formula, space group, case, method, remark, result
β-Si3N4, P63/m, "Ge on Si's site, neutral, 1e20 defects/cm³", HSE06 (partly with r2SCAN force constants) + T-matrix and Boltzmann transport, the same calculation in r2SCAN missed its lab check; this method makes the pure crystal's conductivity far too high, lattice thermal conductivity at 300 K (perpendicular to c) 83.8 W/(m K); lattice thermal conductivity at 300 K (along c) 155 W/(m K)
Rh (rhodium), "Fm-3m, cubic", "(301) surface plane, vicinal to (100), no surface reconstruction", PBEsol, not checked against measurements, surface energy 3.04 J/m2
"hydroxylated α-Al2O3(0001), with 15.3 bridging OH per nm²", -, "C atom (bonded to H and 2 C; one of 5 alike) of intact adsorbed MgCp2, coverage 0.73 per nm²", HSE06 ΔSCF on r2SCAN+rVV10 geometries, "its lab check passed, but had no case like this; partly dissociated, with a bond stretched by over 18%", "core-level C 1s binding energy (from the vacuum level of the adsorbate-free surface, calibrated to one measured line) 287.19 eV"
hydroxylated (-111) surface of monoclinic HfO₂ with 2.3 terminal and 2.3 bridging OH groups per nm², -, "Si atom (bonded to N and 3 C) of intact adsorbed SiMe3(NMe2), adsorption density 0.76 nm⁻²", HSE06 ΔSCF on r2SCAN+rVV10 geometries, "its lab check passed, but had no case like this", "core-level Si 2p3/2 binding energy (from the vacuum level of the adsorbate-free surface, calibrated to one measured line) 105.95 eV"